Formula & Space group & System & Functional & Remark & Result \\
\hline
am-Ga₂O₃ & - & metal with the most spin at an O vacancy holding one H (charge 0; with one electron trapped on metals) & LAK on r²SCAN geometries & not checked against measurements; a learned potential made the glass; the isotropic part lacks core polarization; such forms are almost never the stable ones; some sites may ionize in a larger cell & average Fermi contact coupling A_iso of ⁶⁹Ga over the 33 sites where that is Ga 3026 MHz; A_iso(⁶⁹Ga), minimum over 33 sites where that is Ga 1002 MHz; A_iso(⁶⁹Ga), maximum over 33 sites where that is Ga 5198 MHz; scatter (1σ) of the isotropic ⁶⁹Ga hyperfine coupling over 33 sites where that is Ga 1223 MHz; isotropic ⁶⁹Ga hyperfine coupling (mean over the 18 sites where it's bonded to 3 O) 3160 MHz \\
Cl-covered RuAl(110) (4.0 Cl/nm² on the terrace) & - & etch step *RuCl2 + *Cl → RuCl3(g) (the Ru is an adatom, and takes Cl from the terrace), simulation cell with a 1.00 nm² cross-section parallel to the surface & rev-vdW-DF2//r²SCAN+rVV10 & not checked against measurements; its electronic state is in doubt; r2SCAN+rVV10's magnetism here may be an artefact; the open-shell product is less sure & reaction energy with the separated products as the final state 5.22 eV; energy to desorb the gaseous product 4.39 eV; E_des of the product from its lowest-energy adsorbed state found 4.62 eV \\
amorphous ternary oxide containing gallium and zinc in a mole ratio of 1 to 5 & - & 12 O atoms (those within 4 Å of the defect) at an O vacancy (charge +2; the missing O was bonded to 1 Ga and 3 Zn; nearest metals Zn at 2.0 Å, Zn at 2.4 Å, Zn at 2.6 Å, Ga at 2.6 Å and Zn at 3.0 Å) & r²SCAN & not checked against measurements; a learned potential made the glass; without the cell's charged background, about 0.2 eV higher per unit of positive charge & mean initial-state chemical shift in O 1s binding energy with respect to the same sites in the defect-free host 0.16 eV \\
amorphous ternary oxide containing indium and zinc in a mole ratio of 1 to 3 & - & In atom (bonded to 5 O at 2.06 to 2.24 Å), defect-free, melt-quenched sample 6 & r²SCAN & such values missed their lab check, which had only other elements; a learned potential made the glass & ¹¹⁵In nuclear quadrupole coupling constant (C_Q) -220 MHz; quadrupole asymmetry parameter η 0.69 \\
NbN & P6̄m2, no. 187 & vacancy-mediated Sb diffusion, substitutional on the N site, paired with V_N & optB86b-vdW on r²SCAN geometries & not checked against measurements; a structure wasn't relaxed in its final electronic state & solute–vacancy binding enthalpy at 0 K (positive when the pair is bound) 0.44 eV \\
reaction Co(tmeda)Cl2* → Co(CH3N(CH2)CH2CH2N(CH3)CH3)Cl2* + H* on Si-terminated CoSi2(111) precovered with 8.1 H per nm² & - & 1.49 nm² cell, tmeda: tetramethylethylenediamine & harmonic transition-state theory on optB88-vdW//rev-vdW-DF2 & the same calculation in rev-vdW-DF2 missed its lab check on clean surfaces' barriers; an adsorbed state may be short-lived; it may split as it lands; the layer has a lower arrangement that the search missed; the barrier may be far too high, as the path may not begin at the reactant's lowest pose; may be too fast, as any rise to the separated fragments isn't counted & log10 k_fwd (s⁻¹) at 200 °C -10.0; log10 k_fwd (s⁻¹) at 300 °C -5.8; log10 k_fwd (s⁻¹) at 400 °C -2.9 \\
shorted capacitor of polar (Pca21) Hf0.5Zr0.5O2 (001) on Ti-ended TiN(111) and under RuAl(110) & - & 8 cation planes thick, ordered alloy, rock-salt TiN and CsCl-type RuAl strained to fit the film, abrupt single-domain model, polarization counted from cubic fluorite & PBEsol with a finer k-mesh on r²SCAN+rVV10 geometries & not checked against measurements & energy difference between the two polarisation directions (upward minus downward) -0.70 J/m^2 \\
amorphous ternary oxide containing indium and gallium in a mole ratio of 1 to 5 & - & O atom (bonded to 4 Ga; 3.94 Å from the defect) at an O vacancy holding two H (charge +2; as one H on metal and a hydroxyl; the missing O was bonded to 3 Ga; nearest metals Ga at 1.8 Å, Ga at 2.1 Å, Ga at 2.1 Å, Ga at 3.1 Å and Ga at 3.6 Å) & r²SCAN & not checked against measurements; a learned potential made the glass; without the cell's charged background, about 0.2 eV higher per unit of positive charge; with the core hole its sign may differ & initial-state O 1s core-level binding energy shift relative to the O average in the defect-free film 0.43 eV; O 1s binding energy shift in the initial-state approximation, relative to the same atom without the defect 0.10 eV \\
alpha-Al₂O₃ & - & Cd substitutional on Al (Cd_Al), charge state 0, total spin 1/2, approximate point group C1 & HSE06 & - & sum of Al atomic spin populations -0.02 electrons; sum of Cd atomic spin populations 0.14 electrons; sum of O atomic spin populations 0.88 electrons \\
W5 cluster adsorbed on clean alpha-MoO₃(010) & - & putative global minimum, unreacted with the surface & PBEsol & the same calculation in r2SCAN+rVV10 missed its lab check; may include a change of the surface itself; an atom lies within the surface; includes a change of depth between the clusters; a much lower form may have been missed; rests on an intact structure that is metastable against reacting with the surface & energy required to break up into separate 3- and 2-atom clusters on the surface -0.50 eV \\
OH adsorbed on Br-precovered Mo(321) with 7.2 Br atoms per nm² & - & 1.11 nm² of surface per periodic cell & RPBE//rev-vdW-DF2 & the same calculation in rev-vdW-DF2 missed its lab check on clean surfaces & ΔEf [H₂O(g)/H₂(g) reference] -0.53 eV; ΔE_ads relative to the clean surface (positive = weaker adsorption) 0.92 eV \\
GeSe₂ in non-crystalline form & - & one CO molecule & transition-state theory on r²SCAN+rVV10 & not checked against measurements; a learned potential made the glass; uncertain by an order of magnitude or more; a real film may be far more permeable; in some cells a lower path may be missing, or one of the path's saddles is unconfirmed, so the barrier may be too low, or what the saddle joins is unconfirmed, or the top is approximate, as no saddle converged & lg P at 25 °C (permeability P in mol/(m·s·Pa), dilute permeant, median over 5 cells) -24.3; lg P at 200 °C (permeability P in mol/(m·s·Pa), dilute permeant, median over 5 cells) -20.8; lg P at 400 °C (permeability P in mol/(m·s·Pa), dilute permeant, median over 5 cells) -19.0 \\
initially bare Ge(100), with buckled dimers (p(2×2)), then modified (added HF: 3.1 per nm²) & - & recoil ejection of H from the surface, kick along the outward normal to the H atom, which has 1 H-Ge bond to the surface and lies 0.12 Å below the highest atom, 1.28 nm² cell at 0 K & r²SCAN molecular dynamics & this method missed its lab check on differences between elements' cohesive energies; from the kinematics of one elastic head-on hit from behind, so not a sputtering threshold & lowest helium-ion bombardment energy capable of producing the threshold recoil 5.02 eV; lowest neon-ion bombardment energy capable of producing the threshold recoil 17.8 eV; lowest argon-ion bombardment energy capable of producing the threshold recoil 33.6 eV; lowest krypton-ion bombardment energy capable of producing the threshold recoil 68.7 eV; lowest xenon-ion bombardment energy capable of producing the threshold recoil 107 eV; threshold electron energy for knock-on ejection 1.48 keV \\
W-for-Ni substitution at the Σ11 (113)[11̄0] symmetric tilt grain boundary in cubic fluorite-type NiSi₂ & - & solute coverage of one atom per 0.72 nm² & r²SCAN & not checked against measurements & lowest segregation energy, referenced to a substitutional site in bulk NiSi₂ (negative values favour segregation) -0.73 eV \\
rhombohedral Sb2Te3 & R-3m & Se on Te's site, on the 3a site with 6 Sb neighbours at a mean 3.17 Å, with the pure elements as reservoirs & HSE06 & an unsure finite-size correction; not checked against measurements & midgap formation energy -0.17 eV; favoured charge state with the Fermi energy at the middle of the band gap 0.00 e; charge-state 0 formation energy (EF at the VB maximum) -0.17 eV \\
bixbyite In₂O₃ & Ia3̄, no. 206 & complex formed by a Ga substitutional on In and a Mo substitutional on In (Ga_In–Mo_In), charge +1, spin 1, on the In site with 6 O at a mean 2.18 Å and the In site with 6 O at a mean 2.19 Å, about C1 symmetry, nucleus: In with 6 O at 2.16 to 2.27 Å, 3.38 Å from the atom with the most spin & r²SCAN on HSE06 geometries & - & e²Qq/h of ¹¹⁵In 169 MHz; local spin population from Voronoi analysis 0.013 electrons \\